Relaxed structures from a DFT study of a W vacancy near the interface of amorphous HfO2 on monolayer WSe2

They can include metastable forms and reference structures, such as a clean host or a free molecule. Learned potentials proposed many of the starting structures, and made any amorphous part.

A periodic cell (H8Hf50O104Se32W15, charge -2), relaxed in r2SCAN+rVV10:
209
Lattice="13.1978 0 0 0 11.4296 0 0 0 20.1295" pbc="T T T"
Se 1.806 0.741 1.427
Se 6.988 3.5 1.536
Se 10.282 3.511 1.543
Se 0.307 3.551 1.52
Se 8.625 6.405 1.531
Se 8.599 0.641 1.595
Se 11.87 0.674 1.558
Se 3.664 3.378 1.648
Se 2.019 6.335 1.604
Se 5.27 6.356 1.587
Se 11.938 6.381 1.554
Se 0.422 9.219 1.587
Se 10.298 9.244 1.581
Se 6.968 9.275 1.603
Se 5.221 0.638 1.802
Se 3.634 9.402 1.835
W 1.856 2.524 3.21
W 8.643 2.576 3.222
W 11.907 2.579 3.223
W 3.64 5.348 3.249
W 0.334 5.402 3.242
W 6.989 5.402 3.185
W 10.285 5.426 3.197
W 8.633 8.294 3.229
W 11.946 8.266 3.237
W 0.316 11.142 3.207
W 10.27 11.149 3.248
W 5.449 2.549 3.293
W 2.085 8.218 3.292
W 5.34 8.275 3.271
W 7.023 11.11 3.332
Se 2.096 0.597 4.692
Se 5.327 6.316 4.846
Se 8.631 6.368 4.849
Se 8.678 0.688 4.934
Se 11.918 0.675 4.901
Se 3.623 3.388 4.857
Se 0.313 3.519 4.928
Se 10.272 3.543 4.884
Se 7.067 3.566 4.9
Se 1.998 6.295 4.919
Se 11.902 6.374 4.909
Se 0.414 9.241 4.892
Se 6.997 9.196 4.942
Se 10.295 9.226 4.907
Se 3.711 9.073 5.039
Se 5.462 0.73 5.126
H 3.003 5.874 6.968
H 5.877 6.634 7.044
O 5.433 3.451 7.238
H 8.502 7.071 7.298
H 0.428 0.33 7.459
O 3.564 6.098 7.727
O 0.159 10.861 7.713
O 0.98 2.082 7.754
O 10.976 2.535 7.795
Hf 5.99 1.681 7.922
O 6.184 6.297 7.904
O 8.425 7.732 8.002
O 2.821 9.396 8.227
O 4.054 0.965 8.283
O 7.992 1.356 8.421
O 13.104 5.017 8.527
O 1.062 7.667 8.548
Hf 12.708 3.128 8.601
Hf 5.03 4.682 8.718
O 11.961 8.646 8.917
O 6.056 11.132 8.9
O 10.703 6.393 9.041
Hf 2.428 1.893 9.07
O 3.2 3.794 9.14
Hf 3.016 7.513 9.106
Hf 0.689 9.655 9.102
Hf 9.922 2.035 9.313
Hf 10.036 8.259 9.311
O 5.034 8.528 9.345
Hf 4.103 10.49 9.28
Hf 6.855 7.482 9.479
O 5.867 2.895 9.64
O 8.782 3.758 9.594
Hf 12.763 6.686 9.565
O 9.875 11.23 9.681
O 2.126 11.41 9.818
O 8.136 9.207 9.863
Hf 7.807 11.242 9.862
O 11.82 1.338 10.157
O 0.874 2.919 10.22
O 6.519 5.485 10.204
O 4.099 6.044 10.217
O 11.299 3.627 10.333
Hf 9.934 5.179 10.604
O 1.656 6.239 10.603
O 2.263 9.044 10.644
O 8.822 7.037 10.735
O 13.065 10.568 10.921
Hf 7.285 3.322 10.991
Hf 2.391 4.361 10.988
O 8.374 1.457 11.069
O 3.211 2.135 11.123
O 13.14 8.013 11.205
O 10.517 8.995 11.223
O 4.317 10.767 11.348
Hf 11.181 11.138 11.269
O 11.589 6.058 11.409
O 6.416 7.847 11.595
O 7.07 10.504 11.688
Hf 12.661 2.653 11.766
Hf 1.7 10.965 11.842
Hf 5.248 6.073 11.897
O 8.858 4.342 12.119
Hf 1.75 7.728 12.14
Hf 8.471 8.767 12.07
O 6.294 1.909 12.306
Hf 4.391 1.282 12.424
O 0.898 4.217 12.371
O 3.768 4.696 12.395
O 6.331 4.436 12.524
O 3.85 7.807 12.466
O 0.75 1.223 12.649
O 11.225 1.291 12.606
Hf 5.304 9.376 12.61
Hf 11.723 7.649 12.663
O 9.373 10.658 12.886
Hf 7.644 0.518 13.14
O 1.385 9.466 13.18
O 11.789 3.712 13.307
O 2.951 0.155 13.353
O 9.76 8.058 13.522
O 0.459 7.054 13.589
O 5.605 11.291 13.634
O 7.186 8.948 13.724
O 11.961 9.474 13.74
O 8.585 2.24 13.801
Hf 7.85 4.212 13.926
O 3.687 2.468 13.991
Hf 0.037 5.028 14.109
O 7.981 6.216 14.122
O 5.252 6.306 14.083
Hf 10.561 2.393 14.207
O 11.443 6.187 14.158
Hf 4.283 4.351 14.427
Hf 1.863 1.513 14.465
O 2.694 5.597 14.602
O 4.843 8.994 14.637
O 0.663 3.093 14.815
Hf 10.268 9.974 14.781
O 7.679 0.014 15.139
O 10.503 0.574 15.108
O 6.238 3.852 15.077
O 9.605 4.253 15.139
Hf 6.646 7.547 15.103
Hf 0.369 9.334 15.13
Hf 9.757 6.478 15.172
Hf 3.532 7.287 15.273
O 1.192 11.24 15.45
Hf 5.612 10.755 15.594
O 2.187 8.659 15.783
O 10.18 8.308 15.989
O 11.479 2.609 16.085
O 13.153 5.145 16.119
O 11.946 10.168 16.174
O 5.213 7.124 16.447
O 2.267 2.084 16.473
O 4.211 3.987 16.533
O 7.949 6.869 16.471
O 6.038 1.144 16.706
O 13.108 7.862 16.666
O 6.656 9.399 16.655
O 3.994 11.088 16.824
O 8.1 2.873 16.894
Hf 0.227 3.207 16.889
Hf 11.398 0.576 17.048
Hf 8.231 0.787 17.02
O 9.561 10.652 16.983
Hf 6.169 3.396 17.086
O 10.198 5.827 17.098
O 2.97 6.565 17.087
Hf 10.084 3.73 17.251
Hf 1.92 0.14 17.413
O 0.056 1.179 17.582
Hf 12.394 6.151 17.828
Hf 1.704 7.983 17.837
O 9.947 1.659 17.93
Hf 10.641 8.989 17.855
Hf 3.185 3.125 18.094
O 11.895 4.112 18.135
O 6.443 5.143 18.052
Hf 4.72 6.461 18.265
O 1.37 9.926 18.267
O 1.394 3.782 18.356
Hf 8.132 6.432 18.355
Hf 5.034 0.525 18.49
O 7.292 0.052 18.617
O 8.811 8.418 18.64
Hf 6.975 9.434 18.647
O 5.202 2.603 18.68
O 3.085 1.145 18.781
O 11.332 7.494 18.836
O 11.526 10.655 18.754
O 8.995 4.584 18.921
O 0.783 6.605 18.872
O 6.433 7.481 18.945
O 3.58 8.03 19.002
O 3.616 4.95 19.163
O 5.18 10.102 19.192
H 12.406 10.571 19.151
H 2.709 5.277 19.328
H 4.018 8.854 19.326
H 8.513 4.01 19.533

A periodic cell (H8Hf50O104Se32W15, charge -1, net moment 1 μB), relaxed in r2SCAN+rVV10:
209
Lattice="13.1978 0 0 0 11.4296 0 0 0 20.1295" pbc="T T T"
Se 1.853 0.672 1.524
Se 11.846 0.685 1.532
Se 0.325 3.515 1.527
Se 6.987 3.497 1.545
Se 10.28 3.506 1.545
Se 2.018 6.29 1.52
Se 5.285 6.338 1.529
Se 8.625 6.394 1.537
Se 11.932 6.357 1.548
Se 0.347 9.222 1.512
Se 8.623 0.658 1.584
Se 10.287 9.246 1.559
Se 7.038 9.291 1.554
Se 3.669 3.386 1.665
Se 5.26 0.635 1.819
Se 3.641 9.461 1.927
W 1.875 2.546 3.249
W 8.643 2.577 3.23
W 11.903 2.566 3.228
W 0.362 5.405 3.222
W 3.644 5.399 3.228
W 6.968 5.406 3.189
W 10.285 5.415 3.196
W 1.906 8.134 3.183
W 5.481 8.218 3.189
W 8.642 8.304 3.221
W 11.926 8.27 3.208
W 0.266 11.146 3.179
W 10.28 11.151 3.241
W 5.447 2.568 3.311
W 7.062 11.115 3.312
Se 3.679 9.547 4.337
Se 2.007 0.652 4.768
Se 5.314 6.362 4.848
Se 8.632 6.369 4.841
Se 8.693 0.687 4.937
Se 11.912 0.673 4.915
Se 3.632 3.447 4.872
Se 0.305 3.544 4.925
Se 10.275 3.542 4.892
Se 7.067 3.578 4.914
Se 2.005 6.342 4.911
Se 11.909 6.374 4.886
Se 0.378 9.235 4.864
Se 7.015 9.208 4.938
Se 10.297 9.222 4.9
Se 5.488 0.734 5.113
H 5.864 6.614 7.042
O 5.422 3.444 7.242
H 2.842 5.695 7.16
H 8.495 7.045 7.302
H 0.414 0.335 7.47
O 3.542 6.082 7.703
O 0.153 10.856 7.697
O 0.964 2.097 7.759
O 10.99 2.509 7.815
Hf 5.983 1.681 7.945
O 6.157 6.282 7.906
O 8.407 7.719 7.991
O 2.86 9.38 8.163
O 4.04 0.966 8.274
O 7.988 1.342 8.424
O 13.112 5.041 8.497
O 1.06 7.676 8.544
Hf 12.703 3.16 8.614
Hf 5.016 4.672 8.73
O 11.951 8.648 8.908
O 6.041 11.131 8.902
O 10.693 6.398 9.025
Hf 2.414 1.893 9.069
O 3.178 3.8 9.149
Hf 3.017 7.519 9.104
Hf 0.667 9.655 9.102
Hf 9.919 2.014 9.329
Hf 10.019 8.265 9.299
O 5.03 8.523 9.334
Hf 4.092 10.484 9.268
Hf 6.844 7.468 9.478
O 5.852 2.884 9.645
O 8.781 3.742 9.59
Hf 12.749 6.697 9.556
O 9.87 11.201 9.701
O 8.114 9.194 9.85
O 2.108 11.398 9.791
Hf 7.803 11.229 9.86
O 0.849 2.911 10.233
O 6.51 5.461 10.207
O 4.101 6.057 10.212
O 11.756 1.333 10.252
O 11.309 3.642 10.329
Hf 9.925 5.179 10.587
O 1.648 6.24 10.605
O 2.268 9.04 10.607
O 8.801 7.029 10.716
O 13.06 10.578 10.92
Hf 7.281 3.321 10.992
Hf 2.361 4.36 11.002
O 8.378 1.448 11.07
O 3.186 2.11 11.118
O 13.132 8.026 11.191
O 10.498 8.977 11.212
O 4.295 10.762 11.345
Hf 11.162 11.107 11.325
O 11.577 6.07 11.392
O 6.399 7.838 11.586
O 7.063 10.495 11.682
Hf 12.635 2.644 11.797
Hf 1.701 10.999 11.825
Hf 5.234 6.067 11.899
O 8.843 4.354 12.103
Hf 1.735 7.74 12.125
Hf 8.449 8.743 12.062
O 6.286 1.897 12.28
Hf 4.387 1.277 12.416
O 0.873 4.226 12.382
O 3.742 4.703 12.399
O 6.306 4.421 12.532
O 3.831 7.81 12.455
Hf 5.282 9.367 12.607
O 0.759 1.239 12.656
O 11.253 1.239 12.722
Hf 11.705 7.654 12.651
O 9.371 10.662 12.871
Hf 7.637 0.517 13.119
O 1.368 9.494 13.162
O 11.776 3.708 13.333
O 2.948 0.159 13.354
O 9.744 8.045 13.497
O 0.455 7.069 13.587
O 5.603 11.291 13.626
O 7.153 8.933 13.711
O 11.919 9.514 13.678
O 8.556 2.248 13.78
Hf 7.847 4.225 13.917
O 3.696 2.473 13.982
Hf 0.026 5.04 14.126
O 7.975 6.227 14.099
O 11.442 6.195 14.15
O 5.235 6.313 14.081
Hf 10.529 2.397 14.242
Hf 4.298 4.352 14.432
Hf 1.879 1.531 14.464
O 2.702 5.586 14.64
O 4.803 8.994 14.64
O 0.685 3.122 14.833
Hf 10.235 10.029 14.777
O 6.253 3.88 15.089
O 9.602 4.254 15.129
Hf 6.638 7.538 15.104
Hf 0.346 9.402 15.07
O 7.704 11.361 15.111
Hf 9.751 6.491 15.153
O 10.247 0.646 15.273
Hf 3.509 7.283 15.296
O 1.226 11.239 15.447
Hf 5.631 10.737 15.576
O 2.062 8.585 15.792
O 10.163 8.346 15.937
O 11.933 10.3 16.038
O 11.504 2.602 16.091
O 13.154 5.189 16.149
O 2.29 2.081 16.475
O 4.233 3.966 16.53
O 7.955 6.836 16.452
O 5.205 7.109 16.45
O 6.681 9.359 16.616
O 6.07 1.131 16.657
O 12.901 8.016 16.828
O 4.016 11.065 16.826
Hf 8.301 0.775 16.945
O 8.133 2.859 16.874
Hf 0.248 3.22 16.896
Hf 11.403 0.583 17.125
Hf 6.204 3.407 17.091
O 10.228 5.829 17.073
O 2.969 6.611 17.134
O 9.613 10.609 17.141
Hf 10.096 3.726 17.25
Hf 1.955 0.155 17.417
O 0.086 1.194 17.591
Hf 10.805 8.918 17.791
Hf 12.369 6.121 17.897
Hf 1.676 8.016 17.863
O 9.969 1.683 17.984
Hf 3.222 3.119 18.093
O 6.447 5.15 18.068
O 11.906 4.093 18.162
Hf 8.171 6.444 18.343
Hf 4.742 6.5 18.289
O 1.391 9.961 18.318
O 1.43 3.793 18.354
Hf 5.088 0.507 18.454
O 7.318 0.061 18.555
O 8.872 8.386 18.59
Hf 7.086 9.444 18.585
O 5.24 2.584 18.67
O 11.723 10.563 18.705
O 3.125 1.137 18.784
O 9.016 4.584 18.912
O 0.785 6.625 18.893
O 11.261 7.408 18.917
O 6.472 7.508 18.931
H 12.656 10.457 18.967
O 3.582 8.084 19.05
O 3.649 4.955 19.154
H 4.096 8.921 19.23
O 5.255 10.091 19.189
H 2.728 5.269 19.263
H 8.524 4.004 19.51

A periodic cell (H8Hf50O104Se32W15, charge +1, net moment 1 μB), relaxed in r2SCAN+rVV10:
209
Lattice="13.1978 0 0 0 11.4296 0 0 0 20.1295" pbc="T T T"
Se 11.827 0.648 1.517
Se 0.332 3.462 1.525
Se 10.278 3.464 1.544
Se 2.015 6.227 1.488
Se 5.302 6.254 1.508
Se 11.925 6.316 1.536
Se 8.627 6.353 1.547
Se 0.363 9.179 1.494
Se 1.889 0.607 1.56
Se 8.625 0.614 1.576
Se 6.986 3.444 1.563
Se 7.013 9.248 1.585
Se 10.277 9.198 1.55
Se 3.671 3.358 1.667
Se 5.257 0.599 1.809
Se 3.658 9.314 1.874
W 8.652 2.521 3.235
W 11.901 2.518 3.228
W 0.364 5.379 3.211
W 3.644 5.369 3.228
W 6.976 5.364 3.2
W 10.287 5.372 3.2
W 1.907 8.047 3.157
W 5.455 8.099 3.18
W 11.927 8.235 3.197
W 8.645 8.259 3.232
W 0.266 11.135 3.151
W 10.285 11.091 3.241
W 1.89 2.528 3.273
W 5.424 2.538 3.328
W 7.062 11.129 3.325
Se 3.664 9.441 4.341
Se 2.012 0.636 4.782
Se 0.407 9.205 4.835
Se 11.929 0.628 4.919
Se 3.637 3.434 4.903
Se 0.299 3.519 4.922
Se 7.069 3.524 4.92
Se 10.281 3.497 4.899
Se 2.004 6.3 4.918
Se 5.311 6.286 4.872
Se 8.638 6.325 4.856
Se 11.916 6.342 4.883
Se 6.982 9.175 4.921
Se 10.305 9.177 4.906
Se 8.713 0.644 4.953
Se 5.497 0.702 5.119
H 5.744 6.748 7.096
O 5.446 3.469 7.232
H 2.719 5.568 7.413
H 8.507 6.992 7.356
H 0.414 0.35 7.497
O 0.957 2.113 7.747
O 3.501 6.072 7.679
O 0.165 10.851 7.65
O 10.998 2.514 7.809
O 6.102 6.345 7.897
Hf 5.982 1.718 8.006
O 8.408 7.713 7.991
O 2.885 9.387 8.13
O 4.034 0.99 8.255
O 7.989 1.361 8.42
O 13.12 5.063 8.458
O 1.06 7.698 8.532
Hf 12.702 3.187 8.62
Hf 5.009 4.705 8.728
O 11.949 8.664 8.897
O 6.038 11.157 8.912
O 10.695 6.411 9.019
Hf 2.41 1.911 9.066
O 3.174 3.821 9.131
Hf 3.018 7.547 9.105
Hf 0.655 9.67 9.098
Hf 9.929 2.03 9.338
Hf 10.019 8.277 9.308
O 5.027 8.543 9.341
Hf 4.088 10.502 9.259
Hf 12.752 6.71 9.548
Hf 6.843 7.491 9.489
O 8.787 3.76 9.587
O 5.837 2.911 9.657
O 9.877 11.219 9.706
O 8.116 9.209 9.839
O 2.103 11.41 9.765
Hf 7.812 11.242 9.862
O 0.85 2.935 10.229
O 6.509 5.483 10.181
O 4.091 6.062 10.211
O 11.753 1.355 10.27
O 11.319 3.666 10.317
Hf 9.931 5.198 10.588
O 1.64 6.255 10.594
O 2.274 9.051 10.58
O 8.805 7.044 10.722
O 13.069 10.6 10.909
Hf 7.295 3.344 10.996
Hf 2.361 4.379 11.003
O 8.383 1.467 11.066
O 3.181 2.118 11.106
O 13.133 8.049 11.179
O 10.501 8.991 11.213
O 4.275 10.783 11.338
Hf 11.17 11.12 11.337
O 11.585 6.089 11.386
O 6.399 7.852 11.583
O 7.065 10.511 11.675
Hf 12.638 2.665 11.806
Hf 1.716 11.034 11.81
Hf 5.229 6.082 11.896
O 8.853 4.359 12.103
Hf 1.73 7.761 12.113
Hf 8.451 8.76 12.067
O 6.292 1.922 12.277
Hf 4.391 1.305 12.415
O 0.878 4.25 12.387
O 3.744 4.715 12.401
O 3.826 7.824 12.439
O 6.322 4.451 12.521
Hf 11.706 7.671 12.646
Hf 5.273 9.384 12.59
O 11.265 1.249 12.741
O 0.768 1.265 12.652
O 9.373 10.679 12.87
Hf 7.641 0.536 13.111
O 1.377 9.525 13.146
O 11.785 3.723 13.347
O 2.954 0.186 13.353
O 9.747 8.067 13.504
O 0.457 7.104 13.589
O 5.604 11.311 13.608
O 7.144 8.951 13.705
O 11.918 9.546 13.654
O 8.561 2.262 13.787
Hf 7.851 4.239 13.917
O 3.698 2.496 13.982
Hf 0.035 5.064 14.137
O 7.983 6.242 14.09
O 5.226 6.329 14.073
Hf 10.534 2.408 14.249
O 11.448 6.214 14.15
Hf 4.288 4.378 14.438
Hf 1.884 1.555 14.458
O 2.691 5.613 14.648
O 4.788 9.013 14.624
O 0.699 3.151 14.848
Hf 10.241 10.041 14.772
Hf 0.354 9.438 15.034
O 6.25 3.898 15.084
O 9.607 4.271 15.14
Hf 6.633 7.545 15.081
O 7.702 11.363 15.104
Hf 9.756 6.505 15.152
O 10.22 0.661 15.302
Hf 3.496 7.313 15.294
O 1.233 11.258 15.44
Hf 5.633 10.751 15.547
O 2.033 8.6 15.807
O 10.17 8.36 15.938
O 11.942 10.32 16.021
O 11.511 2.608 16.101
O 13.145 5.208 16.17
O 7.948 6.852 16.438
O 5.198 7.125 16.439
O 2.298 2.087 16.482
O 4.231 3.989 16.539
O 6.072 1.145 16.639
O 6.677 9.359 16.587
O 4.022 11.067 16.819
Hf 8.318 0.782 16.927
O 8.138 2.867 16.882
Hf 0.248 3.235 16.904
O 12.873 8.03 16.887
Hf 11.409 0.587 17.135
Hf 6.203 3.404 17.076
O 10.209 5.849 17.099
O 2.965 6.649 17.147
O 9.624 10.608 17.173
Hf 10.099 3.731 17.254
Hf 1.957 0.161 17.409
O 0.095 1.2 17.6
Hf 10.825 8.914 17.79
Hf 12.361 6.13 17.926
Hf 1.654 8.031 17.875
O 9.977 1.692 17.997
Hf 3.225 3.116 18.087
O 6.45 5.149 18.067
O 11.902 4.103 18.183
Hf 8.18 6.44 18.313
Hf 4.749 6.501 18.269
Hf 5.093 0.502 18.423
O 1.435 3.791 18.375
O 1.399 9.976 18.352
O 7.319 0.058 18.534
Hf 7.096 9.439 18.529
O 8.872 8.38 18.604
O 5.242 2.577 18.67
O 11.763 10.552 18.706
O 3.127 1.132 18.793
O 9.011 4.58 18.93
O 0.785 6.633 18.931
O 6.471 7.51 18.935
H 12.717 10.431 18.886
O 11.255 7.415 18.963
O 3.585 8.068 19.119
O 3.643 4.966 19.161
H 2.714 5.275 19.191
H 4.114 8.91 19.229
O 5.276 10.094 19.199
H 8.454 3.981 19.444

A periodic cell (H8Hf50O104Se32W15, charge +1, net moment 1 μB), relaxed in r2SCAN+rVV10:
209
Lattice="13.1978 0 0 0 11.4296 0 0 0 20.1295" pbc="T T T"
Se 3.813 8.9 1.343
Se 2.091 6.083 1.429
Se 0.455 9.062 1.441
Se 2.011 0.465 1.515
Se 11.931 0.527 1.5
Se 0.42 3.325 1.47
Se 7.089 3.316 1.534
Se 10.364 3.348 1.514
Se 5.432 6.093 1.468
Se 12.007 6.199 1.483
Se 8.72 6.255 1.507
Se 10.372 9.094 1.523
Se 7.118 9.167 1.544
Se 8.711 0.5 1.559
Se 3.76 3.222 1.59
Se 5.308 0.463 1.803
W 2.103 7.98 3.043
W 0.442 5.245 3.142
W 3.732 5.215 3.147
W 5.479 8.024 3.066
W 12.03 8.112 3.146
W 0.4 10.999 3.106
W 1.987 2.392 3.218
W 8.744 2.406 3.212
W 12 2.411 3.186
W 7.09 5.244 3.161
W 10.375 5.267 3.159
W 8.731 8.149 3.192
W 10.372 10.981 3.215
W 5.504 2.423 3.282
W 7.132 11.023 3.304
Se 3.75 9.273 4.332
Se 2.119 0.535 4.76
Se 3.717 3.324 4.843
Se 2.096 6.2 4.795
Se 5.39 6.196 4.774
Se 8.729 6.223 4.825
Se 12.021 6.227 4.83
Se 0.544 9.076 4.755
Se 8.799 0.528 4.928
Se 12.042 0.509 4.864
Se 0.402 3.408 4.868
Se 7.151 3.414 4.886
Se 10.381 3.391 4.859
Se 7.03 9.057 4.853
Se 10.406 9.058 4.865
Se 5.57 0.614 5.111
H 5.764 6.679 7.049
O 5.409 3.473 7.223
H 2.741 5.678 7.242
H 8.453 7.027 7.312
H 0.379 0.364 7.459
O 0.929 2.138 7.741
O 3.491 6.11 7.672
O 0.123 10.878 7.662
O 10.966 2.491 7.821
O 6.084 6.321 7.889
Hf 5.952 1.712 7.957
O 8.357 7.726 7.974
O 2.8 9.417 8.164
O 3.999 1.008 8.255
O 7.956 1.359 8.417
O 13.063 5.08 8.438
O 1.019 7.7 8.522
Hf 12.665 3.206 8.601
Hf 4.962 4.7 8.714
O 11.904 8.666 8.882
O 5.999 11.159 8.89
O 10.642 6.418 9.007
Hf 2.374 1.941 9.053
O 3.118 3.852 9.135
Hf 2.977 7.552 9.085
Hf 0.623 9.679 9.076
Hf 9.877 2.027 9.333
Hf 9.97 8.285 9.279
O 4.976 8.55 9.314
Hf 4.048 10.522 9.251
Hf 12.709 6.723 9.526
Hf 6.79 7.49 9.464
O 5.791 2.901 9.64
O 8.728 3.754 9.583
O 9.827 11.211 9.71
O 2.076 0.022 9.783
O 8.063 9.209 9.831
Hf 7.763 11.244 9.847
O 0.789 2.933 10.223
O 6.455 5.47 10.196
O 4.047 6.075 10.211
O 11.667 1.351 10.326
O 11.268 3.669 10.3
Hf 9.876 5.197 10.556
O 1.587 6.261 10.587
O 2.209 9.077 10.594
O 8.747 7.043 10.704
O 13.022 10.61 10.897
Hf 7.217 3.369 10.985
Hf 2.314 4.385 11.023
O 8.312 1.467 11.072
O 3.155 2.212 11.122
O 13.084 8.059 11.164
O 10.449 8.978 11.196
O 4.248 10.806 11.329
Hf 11.117 11.092 11.344
O 11.528 6.085 11.37
O 6.346 7.864 11.558
O 7.008 10.51 11.668
Hf 12.578 2.642 11.793
Hf 1.663 11.024 11.792
Hf 5.171 6.113 11.901
Hf 8.382 8.746 12.045
O 8.772 4.389 12.082
Hf 1.694 7.752 12.098
O 6.239 1.947 12.29
Hf 4.34 1.332 12.408
O 0.793 4.241 12.372
O 3.787 7.881 12.418
O 3.604 4.857 12.489
O 0.729 1.272 12.64
O 6.222 4.455 12.561
Hf 11.658 7.664 12.602
Hf 5.232 9.392 12.588
O 11.24 1.181 12.814
O 9.312 10.688 12.844
Hf 7.575 0.551 13.078
O 1.302 9.524 13.138
O 2.906 0.204 13.335
O 11.673 3.701 13.313
O 0.408 7.013 13.508
O 9.704 8.1 13.493
O 11.856 9.573 13.613
O 5.547 11.318 13.611
O 7.082 8.933 13.692
O 8.514 2.27 13.795
Hf 7.831 4.262 13.908
O 3.663 2.552 13.967
Hf 13.096 5.044 14.086
O 11.371 6.221 14.116
O 7.98 6.265 14.085
O 5.211 6.419 14.054
Hf 10.481 2.363 14.259
Hf 1.863 1.597 14.426
Hf 4.308 4.448 14.477
O 4.748 9.034 14.678
Hf 10.169 10.033 14.699
O 0.643 3.163 14.805
O 2.807 5.678 14.982
Hf 0.285 9.527 14.971
Hf 6.637 7.521 15.123
O 7.644 11.367 15.079
O 6.268 4.056 15.15
O 9.58 4.279 15.15
Hf 9.724 6.526 15.166
O 10.056 0.646 15.415
Hf 3.569 7.426 15.439
O 1.199 11.289 15.439
Hf 5.631 10.756 15.541
O 1.868 8.524 15.703
O 10.07 8.41 15.918
O 11.812 10.378 16
O 11.486 2.576 16.08
O 13.059 5.2 16.131
O 2.227 2.114 16.474
O 4.236 3.87 16.52
O 7.962 6.785 16.466
O 5.275 6.896 16.491
O 6.714 9.329 16.538
O 6.046 1.192 16.603
O 12.752 8.109 16.771
O 4.012 11.087 16.831
Hf 8.275 0.849 16.876
O 8.1 2.917 16.885
Hf 0.239 3.217 16.86
Hf 6.198 3.543 17.141
O 10.237 5.867 17.12
Hf 11.377 0.608 17.175
Hf 10.077 3.725 17.239
Hf 1.971 0.218 17.402
O 9.346 10.531 17.387
O 3.248 7.486 17.479
O 0.053 1.214 17.601
Hf 1.397 8.185 17.752
Hf 10.863 8.903 17.756
Hf 12.346 6.036 17.924
O 9.935 1.714 17.988
Hf 3.208 3.178 18.097
O 11.884 4.051 18.181
O 6.446 5.214 18.235
O 1.409 3.849 18.305
Hf 5.14 0.599 18.378
Hf 8.233 6.415 18.355
Hf 7.46 9.543 18.375
O 1.338 10.051 18.373
O 7.258 0.168 18.529
Hf 4.882 6.721 18.5
O 9.04 8.28 18.623
O 5.252 2.623 18.685
O 0.862 6.592 18.73
O 11.698 10.578 18.698
O 3.14 1.183 18.763
O 9.044 4.545 18.929
O 11.433 7.472 18.941
O 6.655 7.67 18.901
O 3.634 5.107 18.972
H 2.722 5.466 19.034
H 12.631 10.505 18.974
O 5.448 10.082 19.065
H 4.782 9.387 19.25
H 8.545 3.948 19.503
O 3.914 8.006 19.904
